First-principles data

1. a-Si$_{3}$N$_{4}$ slab terminated by NH$_{2}$ (4.3 nm⁻²) and NH (4.3 nm⁻²), tetrakis(dimethylamido)hafnium adsorbed on a full inhibitor layer of 2,2,6,6-tetramethyl-3,5-heptanedione (enol) (bound by Hthd + NH2* → C11H19O2* + NH3; 1.7 per nm²), less one molecule per cell,, 1.16 nm² supercell: HSE06-D3(BJ)//r2SCAN+rVV10 (remark: not checked against measurements; one patch of a glass that a learned potential made; the reference layer relaxed to a lower form; the slab has a lower form) ΔE$_{ads}$ for the molecularly adsorbed state (negative = stable) -1.13 eV
2. amorphous HfO$_{2}$ surface bearing 6.7 OH groups per nm², tetrakis(dimethylamido)hafnium adsorbed on a full inhibitor layer of chlorotrimethylsilane (bound by SiMe3Cl + H* → SiC3H9* + HCl; 2.5 per nm²), less one molecule per cell,, 1.19 nm² supercell: ωB97M-V//r2SCAN+rVV10 (remark: not checked against measurements; one patch of a glass that a learned potential made) ΔE$_{ads}$ for the molecularly adsorbed state (negative = stable) -1.19 eV
3. bare tetragonal W2N(001), of the β-Mo2N type, H2 adsorbed, 1.46 nm² supercell: rev-vdW-DF2//r2SCAN+rVV10 (remark: not checked against measurements; its electronic state is in doubt; the adsorbed molecule has a nearly broken bond; the slab has a lower form) ΔE$_{ads}$ for the molecularly adsorbed state (negative = stable) -0.66 eV
4. H/Ru(0001) (θ = 1 ML, fcc hollows), butanethiol adsorbed, 1.01 nm² supercell: r2SCAN+rVV10 (remark: not checked against measurements) ΔE$_{ads}$ for the molecularly adsorbed state (negative = stable) -0.65 eV
5. bare Cu(111), bis(ethylcyclopentadienyl)ruthenium adsorbed on a full inhibitor layer of trichloro(propyl)silane (bound by Si(nPr)Cl3 → SiC3H7Cl2* + Cl*; 2.0 per nm²), 1.48 nm² cell: rev-vdW-DF2//r2SCAN+rVV10 (remark: not checked against measurements) ΔE$_{ads}$ for the molecularly adsorbed state (negative = stable) -0.79 eV
6. Mo (110), bare, Mo(CO)6 adsorbed on a full inhibitor layer of trimethylamine (bound by NMe3 → C3H8N* + ½ H2; 3.3 per nm²), 1.54 nm² supercell: rev-vdW-DF2//r2SCAN+rVV10 (remark: not checked against measurements; it binds more strongly between the inhibitors) ΔE$_{ads}$ for the molecularly adsorbed state (negative = stable) -0.44 eV
7. TiN(111), with a full layer of O in the places of the next N, and H on one O in three, acetic acid adsorbed, 0.93 nm² cell: RPBE//r2SCAN+rVV10 (remark: not checked against measurements) ΔE$_{ads}$ for the molecularly adsorbed state (negative = stable) -0.29 eV
8. amorphous SiO2 with 4.1 OH per nm², RuO4 adsorbed on a full inhibitor layer of butanoic acid (bound by nPrCOOH + OH* → C4H7O2* + H2O; 3.4 per nm²), less one molecule per cell,, 1.45 nm² cell: HSE06-D3(BJ)//r2SCAN+rVV10 (remark: not checked against measurements; one patch of a glass that a learned potential made; the slab has a lower form) ΔE$_{ads}$ for the molecularly adsorbed state (negative = stable) -0.51 eV